Calculated properties

Within r2SCAN+rVV10, zb-GaN:Sr,Hf with Sr on 16.7% and Hf on 16.7% of cation sites (stress-free, one quasi-random Ga32Sr8Hf8N48 cell) is found to have an ECN(Ga) of 3.9, a d_mean(Ga), bond length of 1.967 Å, an ECN(Hf) of 4.1, a d_mean(Hf), bond length of 2.059 Å, an ECN(Sr) of 4.0 and a d_mean(Sr), bond length of 2.429 Å.
Within r2SCAN+rVV10, rock-salt GaN co-doped with 16.7 at.% Be and 16.7 at.% Hf (cation basis) (stress-free, one quasi-random Ga32Be8Hf8N48 cell) is found to have an ECN(Ga) of 5.5, a d_mean(Ga), bond length of 2.098 Å, an ECN(Hf) of 5.7, a d_mean(Hf), bond length of 2.167 Å, an ECN(Be) of 3.0 and a d_mean(Be), bond length of 1.706 Å.